First-principles data

Task: estimate the CCSD(T)//ωB97X-D3(BJ) result for the gas-phase diatomic VI dissociating to V + I (remark: not checked against measurements; includes a large, rough spin-orbit shift; a ground state's spin is unsure).
Answer: energy required to break the bond at T = 0 K 2.79 eV

Task: estimate the r²SCAN + Boltzmann transport result for hexagonal LuNi4B (P6/mmm) (remark: this method missed its lab check).
Answer: a-axis phonon-limited resistivity at 295 K 26.2 micro-ohm cm, ρph along the c axis at 295 K 10.1 micro-ohm cm and direction-averaged phonon-limited resistivity at 295 K 17.1 micro-ohm cm

Task: estimate the DFT-HSE06 result for a nearest-neighbor N_{O}–N_{O} pair in alpha-quartz silicon dioxide (P3221) (charge -1, spin 1/2, about C1 symmetry, nucleus: N with 2 Si at 1.63 to 1.64 Å, part of the defect, 2.68 Å from the atom with the most spin) (remark: HSE06, which gave the structure, may spread the hole too far).
Answer: Np↑ − Np↓ in the atom's PAW sphere 0.247 electrons

Q: What does B2GP-PLYP-D3(BJ)//ωB97X-D3(BJ) give for the reaction TaOI(g) + e⁻ → TaO⁻(g) + I(g) (remark: not checked against measurements; a ground state's spin is unsure; spin-contaminated)?
A: The Eth (thermochemical, 0 K) is 2.34 eV.

Task: estimate the HSE06 on r²SCAN geometries result for an O atom (bonded to 1 In and 2 Ga; 3.84 Å from the defect) at interstitial H (charge -1; as a hydroxyl; nearest metals Zn at 2.3 Å, In at 2.6 Å, Zn at 2.9 Å, In at 2.9 Å and Ga at 2.9 Å) in underdense amorphous InGaZnO4 of density 5.53 g/cm³ (remark: such values missed their lab check; a learned potential made the glass; metals trap two of the electrons, and in HSE06 such forms are almost never as stable as charge +1).
Answer: ¹⁷O quadrupolar coupling constant C_Q 6.32 MHz

Task: estimate the r²SCAN+rVV10 result for polar orthorhombic (Pca21) HfO2 ((111) film at -1% biaxial strain, uniform polarization reversal through the tetragonal structure) (remark: this method missed its lab check; real films switch at far lower fields).
Answer: intrinsic coercive field from max. dE/dP along the path, forward switching 18.7 MV/cm and backward intrinsic coercive field (maximum-slope estimate from the switching path) 18.9 MV/cm

Task: estimate the PBEsol on rescaled r²SCAN geometries result for F trapped at a vacancy of Ti in orthorhombic TiSi2 (titanium disilicide) (Fddd) (F next to 1 Si and 1 Ti, including the vacancy's formation, F taken from F2 gas, removed Ti referred to the pure element) (remark: not checked against measurements).
Answer: solution energy without ZPE correction 2.35 eV and energy of dissolution (r2SCAN ZPVE included) 2.37 eV

Task: estimate the detailed balance with unit sticking on rev-vdW-DF2 result for SiHI3 on Si-terminated tetragonal WSi2(112) (remark: this method missed its lab check on binding energies; a pose with a barely broken bond is lower; some starts fell apart, so it may be short-lived).
Answer: log10 of the thermal desorption rate constant k_des in s⁻¹ at 200 °C 10.3, log10 of the thermal desorption rate constant k_des in s⁻¹ at 300 °C 11.4 and log10 of the thermal desorption rate constant k_des in s⁻¹ at 400 °C 12.2

Q: What does r²SCAN+rVV10 on rescaled rev-vdW-DF2 geometries give for Al/Rh-terminated RhAl(110) with one Al atom 4.3 Å below the surface replaced by Ag (remark: the same calculation in rev-vdW-DF2 missed its lab check on pure metals)?
A: The substitutional formation energy E_form (Ag supplied by solid silver, Al removed to solid aluminum) is 3.02 eV.

Task: estimate the PBEsol + Boltzmann transport result for Al-terminated C2/m CuAl(001) with one adsorbed H atom per cell (cut with its top layer 0.22 Å above the next (Al) layer, termination variant 1, 146 Å² surface cell, cell with β = 125°) (remark: the same calculation in r2SCAN missed its lab check on pure metals; the bare face reconstructs in this cell; includes a change of the whole surface's reconstruction).
Answer: diffuse scattering fraction 1 - p (0 for specular scattering) 0.583, dρ/d(1/t) per surface in the thick-film limit, averaged over transport directions 13.53 μΩ cm nm, one surface's contribution to (ρ − ρ0)d in a thick film with current along [010] 9.81 μΩ cm nm, one surface's contribution to (ρ − ρ0)d in a thick film with current along [100] 17.23 μΩ cm nm, diffuse-scattering cross-section of a single defect 3.7 Å² and surface-defect resistivity increase times thickness, referred to the clean surface, per 1 nm⁻² of defects 0.85 μΩ cm nm

Task: estimate the rev-vdW-DF2 result for CH2CNC adsorbed on Co/Si-terminated CoSi(100).
Answer: minimum adsorbate–surface C–Co distance 1.79 Å, minimum adsorbate–surface C–Si distance 1.92 Å, length of the longest C-N bond within the adsorbed species 1.41 Å, internal C-C bond length of the adsorbate 1.40 Å and d(C–H) in the adsorbate 1.09 Å

Task: estimate the harmonic transition-state theory on r²SCAN+rVV10//rev-vdW-DF2 result for the reaction Nb(CH3O)* → Nb* + CH3O* on Si-terminated NbSi2(10-12) (remark: the same calculation in rev-vdW-DF2 missed its lab check on barriers; the surface itself rearranges; a much lower path may exist; an earlier saddle may be higher).
Answer: log10 k_fwd (s⁻¹) at 200 °C -0.4, log10 k_fwd (s⁻¹) at 300 °C 1.7, log10 k_fwd (s⁻¹) at 400 °C 3.1 and lg(k_rev/s⁻¹) at 300 °C, site-normalised, unit coverages 5.5

Task: estimate the ωB97X-D3(BJ) result for gaseous SiFBr3⁻ (doublet, anion of: tribromofluorosilane).
Answer: min. Hirshfeld spin on one Br atom 0.08 and highest Hirshfeld spin population among the bromine atoms 0.22

Q: What does BEEF-vdW on rescaled rev-vdW-DF2 geometries give for F migration (inward) at Mo3Si(110) (Si termination) (1.5 F atoms/nm², from its most stable site on the surface to that up to 2.15 Å deep) (remark: not checked against measurements; the saddle leads to a state with a displaced host atom)?
A: The overall activation barrier Ea (not ZPE-corrected) is 5.51 eV.

Q: What does r²SCAN+rVV10 give for tricarbonyl(trimethylenemethane)ruthenium adsorbed on a full inhibitor layer of iodoethane (bound by EtI → C2H4* + I* + ½ H2; 2.5 per nm²) on bare Ru(0001) (1.57 nm² cell)?
A: The shortest H(molecule)–H(inhibitor) distance is 2.26 Å, the vertical distance of the precursor's Ru above the undisturbed layer's highest heavy atom is 3.4 Å and the Bader net charge of the adsorbate is -0.05 e.

Task: estimate the r²SCAN-D4//ωB97X-D3(BJ) result for gas-phase ligand exchange between Rh(CH2CHCH2)3 and Al(CH3)2Cl to form Rh(CH2CHCH2)2Cl and Al(CH2CHCH2)(CH3)2 (remark: not checked against measurements).
Answer: TS enthalpy at 298 K relative to separated reactants (singlet pathway, step 1 of 2) 10.3 kJ/mol